{"compound": "Rb2MoO2F4", "space_group": "Ama2", "method": "r²SCAN", "computed smallest valence-to-conduction band separation at the same k-point [eV]": 3.92}